DFT results

## tetragonal W-Pd-Ga compound WPd₆Ga (#123), +2% biaxial strain in the (100) plane
LDA (VWN) results
density of states within about 0.2 eV of the Fermi level: 0.716 states/eV per atom